## Cu2LuLaO2S2 in P4mm
r2SCAN meta-GGA results
formation energy: -2.22 eV/atom

## Au5AgPtCd in Immm
r2SCAN meta-GGA results
formation energy: -0.08 eV/atom

## Sc2SbSe in P4/mmm
DFT-LDA results
formation energy: -1.36 eV/atom

## Cu2Mg2Ba in I4/mmm
rSCAN results
remark: doubtful: it includes the strain energy of another functional's geometry
formation energy: -0.01 eV/atom